First-principles data

1. LiYPt2 in Fm-3m, No. 225: DFT (r2SCAN) ΔEf -0.93 eV per atom
2. BiSbTe in P3m1, No. 156, pair: Bi Sb: PET-MAD, in a cluster expansion on structures that the potential relaxed and DFT didn't (remark: not scaled to DFT) ordering energy ΔE_ord (CE of a machine-learned interatomic potential, with scaling to DFT) 39 meV atom⁻¹